Calculated properties

Pt incorporated on the Hf sublattice in ordered Hf₀.₅Zr₀.₅O₂ (space group Pc) (polar orthorhombic phase, Hf and Zr in alternate (001) planes, charge +1, spin 1/2, about C1 symmetry, nucleus: Pt with 6 O at 1.92 to 2.06 Å, part of the defect, 1.92 Å from the atom with the most spin) was studied in PBEsol on HSE06 geometries, where its integrated spin magnetization in the atom's Voronoi volume equals 0.328 electrons. interfacial Cu at coincident Mo(110)/Ti(0001) (one solute per 1.05 nm² of interface, lattice-matched at 15:14 surface cells with a 0.4° twist, mismatch strain of 1.4% and -0.6% taken up by Ti) was studied in r2SCAN (remark: not checked against measurements; an idealized interface, with no sites tried inside the Ti; the partner has distorted; may depend strongly on the coverage; the host has moments that may be an artifact), where its free-surface segregation energy in molybdenum, solute on the Mo fracture surface, referenced to a bulk substitutional site (negative if bound) equals -0.87 eV.